Calculated properties

formula	system	functional	remark	energy required to remove the adatom from the surface to vacuum as a free atom [eV]
Mg/NiAl(110) (single adatom, bare surface)	before reaction with the surface	RPBE	the same calculation in r2SCAN+rVV10 missed its lab check	1.36